First-principles data

According to PBEsol + Boltzmann transport with a constant relaxation time, hexagonal Laves phase Cr₂Ta (at the r2SCAN equilibrium geometry) (remark: the same calculation in r2SCAN missed its lab check on Hall coefficients for a constant mean free path; the mean Hall coefficient's sign depends on the scattering that is assumed) has an ordinary Hall coefficient R_0 at 295 K in a weak field parallel to a (negative for electron-like carriers) of 0.435 ×10⁻¹⁰ m³/C, an ordinary weak-field Hall coefficient at 295 K with the field along the c axis (negative for electron-like carriers) of 5.27 ×10⁻¹⁰ m³/C and a directionally averaged low-field Hall coefficient R_0 at T = 295 K of 2.05 ×10⁻¹⁰ m³/C. According to DD-PBE0 on HSE06 geometries, F on O's site in HfO2 [Pca21] (charge 0, spin 1/2, on the O site with 3 Hf at a mean 2.10 Å, about C1 symmetry, nucleus: Hf with 6 O at 2.06 to 2.38 Å and 1 F at 2.19 Å, with the most spin) (remark: this charge is never the stable one; the electron may be partly the host's own) has a local spin population from Voronoi analysis of 0.271 electrons. According to rev-vdW-DF2, the reaction Ti(CH3)(Cp)* → Ti(CH3)* + (Cp)* on Si-terminated C49-TiSi2(021) (axes a < c < b) (remark: this method puts whole depositions too far uphill) has a reaction energy at infinite separation of the adsorbed species of 1.06 eV. At the HSE06 on r2SCAN+rVV10 geometries level, tetragonal (P42/nmc) ZrO2 with Ba on 3.12% of the cation sites and compensating vacancies on 1.56% of the O sites (clamped to the polar phase's (111) plane at -2% biaxial strain, in its own lowest orientation, one quasi-random Zr31BaO63 cell) (remark: not checked against measurements; the tetragonal cell is distorted, and is tetragonal only on average) shows a calculated VBM–CBM gap (counting any defect levels) of 5.57 eV. At the rev-vdW-DF2//PBE0-D3(BJ) level, the gas-phase reaction Al(iPr-amd)(CH3)2 → Al(CH3)3 + CH3CH(CH3)NCNCH(CH3)CH3 (iPr-amd: N,N'-diisopropylacetamidinate) (remark: not checked against measurements) shows a Δ_rH(298 K) of 250.6 kJ mol⁻¹. According to PBEsol, wurtzite Ga0.75Sc0.25N with Lu on 4.17% of the cation sites (stress-free, one quasi-random Ga34Sc12Lu2N48 cell, single domain) (remark: the same calculation in r2SCAN+rVV10 missed its lab check) has a d33 of 11.4 pm/V, a d31 of -4.5 pm/V, a d15 of -3.7 pm/V and an effective thin-film piezoelectric constant d33,f, clamped in plane, along c of 6.90 pm/V. At the r2SCAN with HSE06 band edges level, In on Zr's site in ZrO2 [P42/nmc] (remark: a further charge may be stable; this method missed its lab check) shows an only stable charge state q of -1 e. At the harmonic transition-state theory on r2SCAN+rVV10//rev-vdW-DF2 level, the surface step H₂O* + I* → HI* + OH* on the (321) face of molybdenum (remark: the same calculation in rev-vdW-DF2 missed its lab check on barriers) shows a log10 of the forward reaction rate per site in s⁻¹ at unit coverages and 200 °C of 2.7, a log10 of the forward reaction rate per site in s⁻¹ at unit coverages and 300 °C of 4.3, a log10 of the forward reaction rate per site in s⁻¹ at unit coverages and 400 °C of 5.4 and a log10 of the backward rate constant in site⁻¹ s⁻¹ at 300 °C and unit coverages of 11.1.